We ran r2SCAN+rVV10 on BaCu2O2 (space group I41/amd, #141) (remark: doubtful: it includes the strain energy of another functional's geometry) and found that its E_f is -1.55 eV atom⁻¹.

We ran EAM (force field) on the (11-20) surface of Ag4Al3 (space group R3m) (5.8 Å film) and found that its surface energy σ is 1.09 J m⁻².

We ran r²SCAN on the (110) surface of FeB-type TiSi (space group Pnma) (6.3 Å film) and found that its vacuum work function is 4.01 eV.

When Ti3FeN(110) (space group Cmcm, #63) (11.4 Å thick film) is calculated with r2SCAN+rVV10, the density of electronic states g(E) within roughly 0.2 eV on either side of the Fermi level is 0.730 states/eV per atom.

We ran HISS+SOC on a (11-20)-oriented surface of Hf2S (dihafnium sulfide) (space group P-3m1, #164) (6.8 Å thick film) and found that its vacuum work function is 3.24 eV.

When an Al-for-Ni substitution in TiNiAg (space group I4mm, #107) (1 out of 9) is calculated with r²SCAN, the cell parameter a is 3.195 angstrom, the lattice constant c is 8.635 angstrom, the average distance from the impurity site to the 9 nearest atoms is 2.713 angstrom and the change in average atomic volume is 1.445 %.

When CoRuPt2Ni6Al6 (space group Imm2, #44) is calculated with vdW-DF2 (remark: doubtful: it includes the strain energy of another functional's geometry), the CoPtNi3Al3–RuPtNi3Al3 mixing energy (Amm2 endmembers as reference) is 1.793 meV per atom.

When MoPtNi2 (space group Pnma, #62) is calculated with HSE, the density of electronic states g(E) within roughly 0.4 eV on either side of the Fermi level is 0.516 states/eV per atom.

When a neutral Sb monovacancy (7-fold site) in CaCu6Sb4 (space group P3, #143) (vs. pure elements, 33 atoms/cell) is calculated with r2SCAN+SOC (remark: doubtful: it includes the strain energy of another functional's geometry), the defect formation energy is 0.53 eV.

When Pb substituting for Ga in Co5Ni2Ga (space group Amm2) (1 in 4) is calculated with r²SCAN (remark: doubtful), the total magnetic moment per cell is 39.05 μ_B.

We ran HSE on a Cd-for-Ga substitution (site 3 of 4) in Ga7AsSb6 (space group Imm2, #44) (1 out of 14) and found that its calculated gap between the highest occupied and lowest unoccupied levels is 0.000 eV.

We ran HSE on a neutral Pd monovacancy in Ti4Pd4Zn (space group I4/mmm, #139) (vs. pure elements, 27 atoms/cell) (remark: doubtful: it includes the strain energy of another functional's geometry) and found that its defect formation energy is 2.43 eV.